{"compound": "BaAgP", "space_group": "P63/mmc", "system": "(11-20) surface, 4.4 Å film", "method": "DFT (PBEsol)", "VBM depth below vacuum [eV]": 3.26}
{"compound": "Cs2AgVS4", "space_group": "Fddd", "system": "(010) surface, 17.4 Å film", "method": "HSE06 hybrid DFT", "VBM depth below vacuum [eV]": 4.99}
{"compound": "ordered Cd0.8Hg0.2S0.2Te0.8 (11-20)", "space_group": "R3m", "system": "6.8 Å thick layer", "method": "HISS", "VBM depth below vacuum [eV]": 5.97}
{"compound": "SrNiO3 (001)", "space_group": "Pnma", "system": "5.3 Å thick layer", "method": "HSE06 hybrid DFT", "VBM depth below vacuum [eV]": 6.42}
{"compound": "Li2TeCl6", "space_group": "P-31m", "system": "sheet, 2 layers", "method": "rVV10", "VBM depth below vacuum [eV]": 7.57}
{"compound": "CaYSe2F (100)", "space_group": "P4/nmm", "system": "5.9 Å thick layer", "method": "DFT (PBEsol)", "remark": "doubtful: the cell's symmetry or starting geometry may have kept it from a lower structure", "VBM depth below vacuum [eV]": 4.83}
{"compound": "cristobalite-type GeO2 (101)", "space_group": "P4_12_12", "system": "12.3 Å thick layer", "method": "SCAN+rVV10", "VBM depth below vacuum [eV]": 8.81}
{"compound": "ordered In0.8Ga0.2As0.4Sb0.6 (100)", "space_group": "I-4m2", "system": "8.9 Å thick layer", "method": "HSE06 hybrid DFT", "VBM depth below vacuum [eV]": 4.84}
{"compound": "Ca2MgWO6 (010)", "space_group": "P2_1/c", "system": "8.3 Å thick layer", "method": "DFT (PBEsol)", "VBM depth below vacuum [eV]": 5.62}
{"compound": "MgCd2S3", "system": "slab model of the (10-10) surface, film thickness ~10 Å, {211}-oriented with respect to the parent cubic axes, Hg in place of the outermost Cd", "method": "HSE06 hybrid DFT", "VBM depth below vacuum [eV]": 5.90}
{"compound": "Li2AcBS4 (100)", "space_group": "I-42m", "system": "9.5 Å thick layer", "method": "MS0", "VBM depth below vacuum [eV]": 6.24}
{"compound": "RbAuSeS2 (110)", "space_group": "C2/c", "system": "10.9 Å thick layer", "method": "DFT (PBEsol)", "VBM depth below vacuum [eV]": 5.18}
{"compound": "ScSeS (010)", "space_group": "P-1", "system": "9.6 Å thick layer", "method": "HISS", "VBM depth below vacuum [eV]": 6.57}
{"compound": "MgCdZn2Te4", "space_group": "R3m", "system": "(11-20) surface, 6.6 Å film", "method": "r2SCAN meta-GGA", "VBM depth below vacuum [eV]": 5.59}
{"compound": "Ba2CdAsBi (100)", "space_group": "Cmc2_1", "system": "9.4 Å thick layer", "method": "TASK", "VBM depth below vacuum [eV]": 3.05}
{"compound": "NaLi2AsO4 (010)", "space_group": "Pmn2_1", "system": "10.4 Å thick layer", "method": "r2SCAN meta-GGA", "VBM depth below vacuum [eV]": 6.49}
{"compound": "MgCd2SSe2 (010)", "space_group": "Immm", "system": "11.0 Å thick layer", "method": "DFT (PBEsol)", "VBM depth below vacuum [eV]": 5.24}
{"compound": "BiSb2GaSe6", "system": "nanosheet", "method": "r2SCAN meta-GGA", "remark": "doubtful", "VBM depth below vacuum [eV]": 5.67}
{"compound": "Sr2Ti2As2OF2 (100)", "space_group": "I4/mmm", "system": "8.0 Å thick layer", "method": "r2SCAN meta-GGA", "VBM depth below vacuum [eV]": 2.69}
{"compound": "ordered Cd0.5Hg0.5S0.25Te0.75 (010)", "space_group": "Cm", "system": "11.2 Å thick layer", "method": "DFT (PBEsol)", "VBM depth below vacuum [eV]": 5.18}
{"compound": "Cs2Tl3Cl5 (010)", "space_group": "C2/m", "system": "9.1 Å thick layer", "method": "SG4", "VBM depth below vacuum [eV]": 4.95}
{"compound": "ordered Ga0.8Al0.2P0.2Sb0.8 (11-20)", "space_group": "R3m", "system": "8.5 Å thick layer", "method": "OFR2", "VBM depth below vacuum [eV]": 4.80}
{"compound": "ordered Ga0.2Al0.8P0.8As0.2 (010)", "space_group": "Imm2", "system": "9.7 Å thick layer", "method": "mTASK", "VBM depth below vacuum [eV]": 5.58}
{"compound": "AuCoF6", "system": "Ni dopant on a Co site in a sheet, 1/4 substitution", "method": "HSE06 hybrid DFT", "VBM depth below vacuum [eV]": 10.33}